{"compound": "Ru(0001), with a quarter layer of O in hcp hollows (2×2)", "system": "surface Ru atom (bonded to O and 9 Ru, and to Cl of the adsorbate; 1.1 Å below the adsorbate-free surface's top heavy atom; one of 2 alike) beside reacted MoCl5 (split into Cl4Mo (on Ru) and Cl (on Ru)), coverage 0.99 per nm²", "method": "RPBE ΔSCF on r²SCAN+rVV10 geometries", "remark": "its lab check passed, but had no case like this; other products may be lower", "Ru 3d5/2 core-level binding energy relative to E_F (calibrated against one experimental peak) [eV]": 280.17, "Ru 3d5/2 binding energy shift relative to the substrate peak [eV]": 0.18}